Within r2SCAN, from the optical spectrum, cubic LiCu2Ge (lithium copper germanide) in Fm-3m, cubic is found to have a ħω_p (Drude) of 7.70 eV.
Within hybrid DFT (HSE06), triclinic Rb2Pb2Pt2O7 (rubidium lead platinum oxide) in P-1, triclinic is found to have a net spin moment of 0.00 Bohr magnetons per atom.
The (20-21) surface of Hf in P6/mmm was studied in DFT (r2SCAN), where its surface formation energy equals 2.03 J m⁻².
Within DFT (r2SCAN), orthorhombic BaIn2Sb4 (barium indium antimonide) in Pnma, orthorhombic is found to have a V/N of 33.4 Å³ per atom.
Within r2SCAN+rVV10, orthorhombic Li2MgS4Si in Pmn2_1, orthorhombic is found to have a modulus of elasticity in shear of 19 GPa and a modulus of elasticity in tension of 50 GPa.
tetragonal In11S16 (indium sulfide) in P-4m2, tetragonal was studied in r2SCAN+rVV10, where its modulus of elasticity in shear equals 18 GPa and its modulus of elasticity in tension equals 49 GPa.
hexagonal CaZnSi (calcium zinc silicide) in P6_3/mmc, hexagonal was studied in DFT-PBEsol, where its room-temperature resistivity equals 68.0 μΩ-cm.
Within DFT (r2SCAN), tetragonal Mn2Pd9Sb (manganese palladium antimonide) in P4/mmm, tetragonal is found to have a bulk modulus B0 of 162 GPa.
Within DFT (r2SCAN), rhombohedral Ti3MnCo4 intermetallic in R-3m, rhombohedral is found to have a V/N of 12.9 Å³ per atom.
tetragonal NiV2O6 (nickel metavanadate) in P4_2/mnm, tetragonal was studied in r2SCAN+U, where its net spin moment equals 0.00 Bohr magnetons per atom.
Within Boltzmann equation in r2SCAN+U, with Mo's mass set to 27, cubic MgMo2O4 (magnesium molybdenum oxide) in Fd-3m, cubic (temperature: 300, grain: 50, mass of: Mo, mass: 27.0) (remark: without scattering by spins) is found to have a b-axis κL at room temperature (r2SCAN+U, phonon BTE, one element's mass altered) of 40.00 W m⁻¹ K⁻¹, a κL along c at room temperature (r2SCAN+U BTE, modified mass for one element) of 40.00 W m⁻¹ K⁻¹ and a κl,avg (grain size 50 nm, T = 300 K, BTE/r2SCAN+U, mass of one species changed) of 16.19 W m⁻¹ K⁻¹.
Within DFT (r2SCAN), hexagonal MgAg6Sn intermetallic in P-6m2, hexagonal is found to have a photon-energy span of the hyperbolic band of 0.00 eV, a chroma √(a*² + b*²) of 11, a CIELAB L* of 91, an a* (CIE 1976 L*a*b*) of -6, a b* (yellowness/blueness) of 8.9 and a minimum ħω_p over polarizations of 6.62 eV.
monoclinic CuMnO2 was studied in Meep, on r2SCAN+U with the gap of HSE06, where its wire-grid PER at 193 nm equals 29.8 dB and its wire-grid polarizer transmittance at 193 nm equals 27 %.
Within HSE06 with spin-orbit coupling where it matters, over all directions, delafossite copper gallium oxide in R-3m, rhombohedral is found to have an electron effective mass of 0.48 m₀.
Within r2SCAN+U, Ba3FeNb2O9 in P-3m1 is found to have a largest local moment of 3.51 μB, a spontaneous magnetization of 0.00 T and an energy advantage of parallel spin alignment over the best alternative arrangement of -2 meV per magnetic atom.
Within Boltzmann equation in r2SCAN, orthorhombic CdInPS in Pmn2_1, orthorhombic (temperature: 300) is found to have a lattice thermal conductivity (κxx + κyy + κzz)/3 at room temperature in r2SCAN of 14.57 W m⁻¹ K⁻¹, a lattice thermal conductivity along the least conductive direction at room temperature (BTE, r2SCAN) of 12.94 W m⁻¹ K⁻¹, a κL anisotropy (max/min) at room temperature from the r²SCAN phonon BTE of 1.27, an average relative linewidth ⟨Γ/ω⟩ at room temperature from the r2SCAN phonon Boltzmann equation of 0.57 % and a wave-like tunneling fraction of the lattice thermal conductivity at room temperature from the Boltzmann transport equation with r2SCAN of 0.39 %.
Within DFT (r2SCAN), orthorhombic V2Mn3Ga intermetallic in Cmmm, orthorhombic is found to have a mean interband contribution to Im ε between 800 and 2500 nm of 22.6, a mean absorption cross section per unit volume of a small sphere in water at wavelengths from 700 to 1350 nm of 5.0 μm² per μm³ and a mean absorption cross section per unit volume of a small sphere in water at wavelengths from 400 to 700 nm of 10.5 μm² per μm³.
ZnCo2O4 in Fd-3m (temperature: 300) was studied in Boltzmann equation in PBEsol, where its average phonon thermal conductivity at room temperature from Boltzmann transport with the PBEsol functional equals 49.94 W m⁻¹ K⁻¹, its phonon thermal conductivity κph in the direction where it is lowest, from the Boltzmann equation with the PBEsol functional at room temperature equals 49.94 W m⁻¹ K⁻¹, its PBEsol-BTE phonon thermal conductivity anisotropy factor (maximum/minimum) at room temperature equals 1.00, its phonon ⟨Γ/ω⟩ at room temperature (PBEsol, BTE) equals 0.35 % and its coherence fraction κC/κL at room temperature (PBEsol, BTE) equals 1.23 %.
CdAl4As4Se in Cm (temperature: 300) was studied in r2SCAN+rVV10, where its phonon thermal conductivity κph in the direction where it is highest, from the Boltzmann equation with r2SCAN at room temperature equals 14.13 W m⁻¹ K⁻¹, its average lattice thermal conductivity κL at room temperature without isotope scattering (Boltzmann transport equation, r2SCAN) equals 11.01 W m⁻¹ K⁻¹, its four-phonon (4ph) share of scattering among the phonons responsible for heat transport at room temperature from the Peierls–Boltzmann equation in r2SCAN equals 13.0 %, its phonon mean free path at 50% cumulative lattice thermal conductivity at room temperature (BTE, r2SCAN) equals 136.6 nm, its aa component of the lattice thermal conductivity tensor at room temperature (BTE with r2SCAN force constants) equals 9.33 W m⁻¹ K⁻¹ and its lattice thermal cond. κ_latt ∥ b (T = 300 K, r2SCAN, Boltzmann eq.) equals 14.13 W m⁻¹ K⁻¹.
Within r2SCAN+rVV10, BiSbTe2S in R3m is found to have a density of 6.63 g/cc, an energy above the convex hull of competing phases of 5 meV atom⁻¹ and a cohesive energy of 2.95 eV atom⁻¹.
orthorhombic RbIO2F2 (rubidium difluoroiodate) in Pca2_1, orthorhombic was studied in hybrid DFT (HSE06), where its calculated Eg^dir equals 5.56 eV.
tetragonal Hf3Tc2In intermetallic in P4/mmm, tetragonal was studied in the Boltzmann equation for a metal (r2SCAN, scaled by Ziman's formula, with PBEsol's spin-orbit correction), where its phonon contribution to the resistivity at 77 K from Ziman's formula with the r2SCAN functional and any spin-orbit coupling (SOC) correction equals 3.88 μΩ-cm.
orthorhombic YMg4Pd intermetallic in Cmcm, orthorhombic was studied in DFT (r2SCAN), where its density equals 3.58 g/cc, its energy above the convex hull of competing phases equals 32 meV atom⁻¹, its cohesive energy equals 2.85 eV atom⁻¹ and its DOS at the Fermi level equals 0.56 per eV per atom.
monoclinic S2SeZr2 in C2/m, monoclinic (wavelength: 555, thickness: 200) was studied in DFT-PBEsol, where its minimum ħω_p over polarizations equals 3.16 eV, its middle principal plasma frequency normalised by the highest equals 0.96, its power reflection coefficient at 555 nm equals 28 %, its plasmonic quality factor −ε1/ε2 at 555 nm equals 0.00, its CIELAB L* equals 60.7 and its a* (CIE 1976 L*a*b*) equals 2.